Simulation summary

KCuO (space group I4/mmm), point defect Tl$_\text{K}$, 1 in 12
functional: AK13
calculated widest gap near the Fermi level: 2.314 eV
calculated gap between filled and empty levels: 2.314 eV

germanium disulphide (space group I-42d), point defect In$_\text{Ge}$, 1 in 16
functional: DFT (LDA)
remark: doubtful: the moment doesn't fit the electron count, so bands are partly filled on this k-mesh
calculated widest gap near the Fermi level: 2.395 eV
calculated gap between filled and empty levels: 0.000 eV
experiment: undoped GeS2 (amorphous): optical gap = 3.07 eV (298 K, Tauc gap)

BaRh$_4$SO$_7$ (space group Cm), middle pair
functional: hybrid DFT (HSE06)
calculated widest gap near the Fermi level: 1.842 eV
calculated gap between filled and empty levels: 0.202 eV

zinc-blende CdS (space group F-43m)
functional: DFT (LDA)
calculated widest gap near the Fermi level: 0.788 eV
calculated gap between filled and empty levels: 0.788 eV
experiment: band gap = 2.4 eV (sphalerite)

montebrasite (LiHAlPO5), neutral point defect V_Al (site 2 of 2), supercell of 36 atoms
functional: r²SCAN+rVV10
calculated widest gap near the Fermi level: 5.994 eV
calculated gap between filled and empty levels: 0.000 eV

SiBiSe$_3$ (space group R-3), point defect In$_\text{Si}$, 1 in 6
functional: HISS
calculated widest gap near the Fermi level: 0.722 eV
calculated gap between filled and empty levels: 0.000 eV
largest spin moment on one atom: 0.112 μB

CuInSiTe$_4$ (space group I-4)
functional: hybrid DFT (HSE06)
calculated widest gap near the Fermi level: 1.829 eV
calculated gap between filled and empty levels: 1.829 eV

orthorhombic K3HWOS4 (space group Pmn21), I substitutional on S (site 2 of 3), 1/16 substitution
functional: DFT (PBEsol)
calculated widest gap near the Fermi level: 1.986 eV
calculated gap between filled and empty levels: 0.379 eV